{"formula": "Ga₃AlO₆", "sg": "R3", "xc": "PBEsol", "lattice constant a [Å]": 4.948, "lattice constant c [Å]": 13.34, "density [g/cm³]": 5.849, "mean distance to the nearest neighbour [Å]": 1.908, "shortest distance from O to its first shell of neighbours [Å]": 1.882, "longest distance from O to its first shell of neighbours [Å]": 2.100}
{"formula": "TiReS₃Se", "sg": "P3m1", "xc": "PBE+D3(BJ)", "lattice constant a [Å]": 3.293, "lattice constant c [Å]": 11.75, "density [g/cm³]": 6.158, "mean distance to the nearest neighbour [Å]": 2.422, "shortest distance from S to its first shell of neighbours [Å]": 2.395, "longest distance from S to its first shell of neighbours [Å]": 2.399}
{"formula": "Zn₃HgSTe₃", "sg": "Pmm2", "xc": "PBEsol", "lattice constant a [Å]": 4.266, "lattice constant b [Å]": 8.462, "lattice constant c [Å]": 6.005, "density [g/cm³]": 6.218, "mean distance to the nearest neighbour [Å]": 2.500}
{"formula": "BiSbSeTe2", "sg": "Cm", "case": "+1.5% biaxial strain in the (001) plane", "xc": "r²SCAN+D3(BJ)", "lattice constant a [Å]": 20.81, "lattice constant b [Å]": 4.318, "lattice constant c [Å]": 7.299, "density [g/cm³]": 6.799, "mean distance to the nearest neighbour [Å]": 2.972, "shortest distance from Te to its first shell of neighbours [Å]": 2.966}
{"formula": "CaTl₂Si₂", "sg": "P4mm", "case": "-0.5% (110) biaxial strain", "xc": "PBEsol", "lattice constant a [Å]": 4.480, "lattice constant c [Å]": 7.058, "density [g/cm³]": 5.919, "mean distance to the nearest neighbour [Å]": 2.825, "shortest distance from Si to its first shell of neighbours [Å]": 2.738, "longest distance from Si to its first shell of neighbours [Å]": 3.236}
{"formula": "Pt₂GeSi", "sg": "Pmma", "case": "-1% (001) biaxial strain", "xc": "r2SCAN", "lattice constant a [Å]": 4.900, "lattice constant b [Å]": 4.906, "lattice constant c [Å]": 5.027, "density [g/cm³]": 13.49, "mean distance to the nearest neighbour [Å]": 2.479, "shortest distance from Ge to its first shell of neighbours [Å]": 2.477}
{"formula": "Fe₃Ni₃P₄Cl₄", "sg": "Imm2", "xc": "PBE", "remark": "not the ground state", "lattice constant a [Å]": 6.353, "lattice constant b [Å]": 6.358, "lattice constant c [Å]": 11.07, "density [g/cm³]": 4.527, "mean distance to the nearest neighbour [Å]": 2.226}
{"formula": "Cd₄SSe₂Te", "sg": "P3m1", "xc": "PBEsol", "lattice constant a [Å]": 4.332, "lattice constant c [Å]": 14.16, "density [g/cm³]": 5.537, "mean distance to the nearest neighbour [Å]": 2.618, "shortest distance from Se to its first shell of neighbours [Å]": 2.626, "longest distance from Se to its first shell of neighbours [Å]": 2.650}